DFT results

Within r²SCAN, a complex of interstitial gallium and phosphorus incorporated on the nitrogen sublattice (Ga_i–P_N) in wurtzite GaN (space group No. 186) (charge +1, C1 symmetry, local vibrational mode: the 4th highest of 4 found about its light atoms, mostly of atoms other than the defect's P, in a phonon gap) is found to have a share of the mode's kinetic energy (on a nearby Ga) of 0.26, a share of the mode's kinetic energy (on a Ga 2.32 Å from the defect's P) of 0.23 and a share of the mode's kinetic energy (on a nearby N) of 0.05.